Simulation summary

crystal	system	theory	remark	result
low-density a-InGaZnO₄ model with ρ = 5.53 g·cm⁻³	In atom (bonded to 6 O at 2.14 to 2.34 Å), quenched structure 1, no defects	r2SCAN with semicore states	such values missed their lab check, which had only other elements; a learned potential made the glass	quadrupole coupling C_Q of ¹¹⁵In -180 MHz
W(CO)6 adsorbed on α-quartz SiO2(0001) with 9.7 geminal silanols per nm²	coverage 0.70 per nm², intact	HSE06-D3//r2SCAN+rVV10	the same calculation in r2SCAN+rVV10 missed its lab check	adsorption energy (negative if bound) -0.57 eV